First-principles data

Q: What does OFR2 give for Na2Bi2O2SSe (P4mm) (+1.5% uniaxial strain along [001], other dimensions held)?
A: The computed electronic band gap is 1.05 eV.

Q: What does r2SCAN give for ScAlN2 (C2/m) (remark: without LO-TO splitting)?
A: The ω_max(Γ) is 733 cm-1.

Task: estimate the B3LYP result for Ba₃SrGe₂Se₈ (Pm, no. 6).
Answer: computed electronic band gap 2.80 eV

Task: estimate the PBEsol result for VPd (P4/mmm, no. 123).
Answer: θD from the mean sound velocity 460.8 K